Q: What does r²SCAN give for the AgHo2O4(100) surface [#64]?
A: The γ_surf is 1.11 J/m2.

Q: What does r2SCAN+rVV10 give for the BeHg4Se5(132) surface [#82]?
A: The γ_surf is 0.36 J/m2.